First-principles data

crystal, space group, case, method, nearest-neighbor distance averaged over all atoms [angstrom], slab thickness d between the centres of the outermost atoms [angstrom], minimum nearest-neighbour distance [angstrom]
(10-10)-oriented URhIn surface, P-62m, 12.3 Å thick, PBEsol, 2.735, 10.71, 2.662
Fe4Pd5, I4/mmm, "(110) surface, 11.3 Å film", PBEsol, 2.581, 9.614, 2.514
(110)-oriented B1 neptunium monotelluride surface, -, 8.6 Å thick, PBEsol, 3.031, 7.031, 2.981
(110)-oriented La4PdAg3 surface, P4/mmm, 13.2 Å thick, r²SCAN, 3.098, 10.93, 2.905